DFT results

With r2SCAN meta-GGA, we obtain for NaGaBi (C2/m) ([100]–[010] shear strain: +3.6%) a mean density of states in a window of roughly ±0.2 eV centred on E_F of 0.069 states/eV per atom and a strain energy E_s of 0.595 meV per atom.
Calculations on Zr3Pd2NiAl3 (P-62m) with HSE06 hybrid DFT yield a calculated energy band gap of 0.00 eV.
Calculations on Ba2ZrS2Te2 (I4/mmm) (ε_[001] = -1.5%, uniaxial) with PBE0-1/3 yield a calculated energy band gap of 1.68 eV.
With DFT (PBEsol), we obtain for Sr2Fe2OSe2F2 (I4/mmm) (ferromagnetic) a magnetization M of 0.86 μB per atom.
Calculations on ordered Hg0.5Zn0.5Se0.125S0.125Te0.75 (P1) ((001) biaxial strain, ε = +3.6%) with HSE06 hybrid DFT yield a calculated E_g^dir of 0.419 eV.
Calculations on Y2Pt2In (P4/mbm) (-1.5% biaxial strain in the (001) plane) with HLE17 (remark: doubtful) yield a mean density of states in a window of roughly ±0.2 eV centred on E_F of 0.591 states/eV per atom.
With DFT (PBEsol), we obtain for Zr2CrAg (P4/mmm) (+2% biaxial strain in the (001) plane) a mean density of states in a window of roughly ±0.2 eV centred on E_F of 1.066 states/eV per atom, a mean Fermi velocity ⟨v_F⟩ of 2.952 10⁵ m/s and an average in-plane stress (tensile positive) of 1.599 GPa.
Calculations on Fe7Ni (Pmmm) ((100) biaxial strain, ε = +2%) with DFT (PBEsol) yield a length of lattice vector a of 2.740 angstrom, a cell length b of 4.032 angstrom, a cell length c of 8.079 angstrom, a ρ of 8.365 g/cm³, a mean nearest-neighbour distance of 2.432 angstrom and a minimum first-shell distance around Ni of 2.437 angstrom.
With r2SCAN meta-GGA, we obtain for HfZrN2 (C2/m) (+1% biaxial strain in the (001) plane) a longest N–neighbour distance in the first coordination sphere of 2.337 angstrom and an ε_⊥ (normal to the (001) plane) of -0.764 %.
With HSE06 hybrid DFT, we obtain for BAlPSb (I2_12_12_1) (remark: doubtful: it includes the strain energy of another functional's geometry) a ΔE relative to the P-4m2 configuration of -32.12 meV per atom.
Calculations on LiZrIrSn (P4/nmm) with DFT (PBEsol) yield a volume per atom of 17.3 A^3/atom.
Calculations on CsRb2MnO4 (I-4) with r2SCAN meta-GGA yield a volume per atom of 23.4 A^3/atom.